formula & system & theory & ground-state q$_{Bader}$(Cl) [e] \\
\hline
4H-SiC & aluminum at the silicon position neighboring chlorine at the carbon position ($\mathrm{Al_{Si}}$–$\mathrm{Cl_{C}}$), 4H polytype, charge 0, on the Si site with 4 C at 1.89 to 1.90 Å and the C site with 4 Si at 1.88 to 1.90 Å, atom: Cl with 3 Si at 2.23 to 2.60 Å and 1 Al at 2.28 Å, part of the defect & r²SCAN & -0.94 \\